Compound; Space group; System; Theory; Remark; Result
Ag2 Cu1 Ta4; Cmmm; -; PBEsol; -; elastic Debye temperature 305.9 K
RuRh5; P2/m; -; HSE06; -; density of states within about 0.4 eV of the Fermi level 0.837 states/eV per atom
Al1 C2 W2; Immm; -; r2SCAN; -; lowest optical phonon at the zone centre (negative if imaginary) 113.1 cm⁻¹
Al4 Co3 Ni1; Im-3m; -; MACE-MPA-0 (machine-learned potential); -; volume 12 Å³/atom
NbB2; R-3m; -; PBEsol; without LO-TO splitting; highest zone-center phonon 668 cm-1
Mo3 Nb1 Pd8; C2/m; -; LDA (VWN); -; density of states within about 0.4 eV of the Fermi level 0.630 states/eV per atom
Mg1 O1; R-3m; -; LDA; doubtful: it includes the strain energy of another functional's geometry; energy relative to the rocksalt structure 62.17 meV/atom
Nb3 Ta1; Fm-3m; -; r2SCAN; -; electrons' mean free path at 300 K 2.562 nm
P4 Sn1 Tl2 Zn1; I-42m; -; LDA; -; volume 24 Å³/atom
Cu1 Si2 Y1 Zn1; I-4m2; -; PBEsol; without LO-TO splitting; highest zone-center phonon 474 cm-1
Cs1 Rb7 Te4; Pm; -; WC; doubtful: it includes the strain energy of another functional's geometry; formation energy -1.0 eV/atom
Al1 Os3; Fm-3m; -; r2SCAN; without LO-TO splitting; highest zone-center phonon 304 cm-1
YVO4; Cmcm; -; WC; doubtful: it includes the strain energy of another functional's geometry; energy relative to the I41/amd structure 94.26 meV/atom
Ge1 I1 K1 O6; P312; +2.4% uniaxial deformation along [1-100]; r2SCAN; -; "lattice constant a 5.106 Å; lattice constant c 6.018 Å; density 4.162 g/cm³; mean distance to the nearest neighbour 1.988 Å; shortest distance from Ge to its first shell of neighbours 1.896 Å; longest distance from Ge to its first shell of neighbours 1.923 Å"
Fe1 Rh2 Ta1; P4/mmm; using the TaRuRh2 cell parameters; PBEsol+SOC; -; calculated band gap 0.0 eV
Ag2 H3 Rb1; Immm; -; PBEsol; without LO-TO splitting; highest zone-center phonon 1293 cm-1
Ge1 O4 Si1; P222_1; -; AM05; -; calculated smallest direct gap 4.630 eV
Hf2 Na2 O5; C2/m; +0.75% uniaxial deformation along [100]; r2SCAN; -; longest distance from O to its first shell of neighbours 2.620 Å
Al3 Cu2 Mn1; Cmmm; -; HISS; doubtful: it relaxed to a cell whose proportions differ from the given one's by over 8%; "density of states within about 0.4 eV of the Fermi level 0.238 states/eV per atom; largest spin moment on one atom 3.970 μB"
Ca2 Cu1 N2 Pd1; Pmmm; -; PBEsol; doubtful: it relaxed to a cell whose proportions differ from the given one's by over 8%; resistivity at 300 K 7 μΩ cm
Cu1 Ni2; P-3m1; -; r2SCAN; -; magnetic moment 0.4 μB/atom
As1 P1 Rh2 Zr2; P-4m2; -; MS2; doubtful: it includes the strain energy of another functional's geometry; formation energy -1.0 eV/atom
Ga2AlNAs2; I-4m2; at 5 GPa; HSE06; -; volume 18 Å³/atom
Ge3 Pb1 Si1; Imm2; -; PET-OMAD-S (machine-learned potential); -; volume 25 Å³/atom